Computed values

Q: What does HSE06-D3(BJ)//r2SCAN+rVV10 give for the reaction C2H5* → H* + C2H4(g) (β-hydride elimination; the group's β H atom goes to a surface Ga atom that is two bonds from its site) at the two atoms of one dimer (Ga-C2H5 and bare As) on otherwise clean GaAs(001)-c(4×4)α (central dimer of the block, 1.28 nm² surface cell) (remark: not checked against measurements; a lower path may exist)?
A: The reverse activation energy from the adsorbed products is 0.59 eV.

Task: estimate the r2SCAN+rVV10 + transition-state theory with a kT/h prefactor result for Si• with Ge, O and Si back bonds near the interface of HfO2/SiO2 on Si0.5Ge0.5(001) coherently strained to Si (0.4 Å into the Si0.5Ge0.5 from interface 4, the lower (001) face of Si0.5Ge0.5 against SiO2, total charge 0, reaction: Si• + H2 → Si-H + H) (remark: one path at one site in one model; the released atom ends up bonded, not free; the same calculation in HSE06 missed its lab check).
Answer: log10 kf (kf in s⁻¹, ZPE-corrected) at 125 °C 2.2 and log10 kf (kf in s⁻¹, ZPE-corrected) at 400 °C 6.8